{"formula": "gas-phase oxidative addition Rh(EtCp)(CO) + CH3OH → RhH(CH3O)(EtCp)(CO)", "xc": "ωB97X-D3(BJ)", "Hirshfeld atomic charge on rhodium in reactant 1 [e]": 0.21, "d(O–H) of the reacting bond in the second reactant [Å]": 0.96, "Mayer bond order (MBO) of the reactive O–H bond in the second reactant": 0.98, "Hirshfeld charge of the oxygen atom in the second reactant [e]": -0.26}
{"formula": "the gas-phase oxidative addition RhH(CO)3 + H2S → RhH2(SH)(CO)3", "xc": "ωB97X-D3(BJ)", "Hirshfeld atomic charge on rhodium in reactant 1 [e]": 0.07, "d(S–H) of the reacting bond in the second reactant [Å]": 1.34, "Mayer bond order (MBO) of the reactive S–H bond in the second reactant": 0.99, "Hirshfeld charge of the sulfur atom in the second reactant [e]": -0.13}